Within TASK, interstitial H near the interface of amorphous Al2O3 on β-Ga2O3(-201) (1.2 Å into the amorphous Al2O3 from interface 2, bonded to 1 O at charge +1, bonded to 1 Ga at charge -1) (remark: one site in one model; one charge is only metastable; the same calculation in HSE06 missed its lab check) is found to have a transition level above valence band of β-Ga2O3 (+1/0) of 5.31 eV.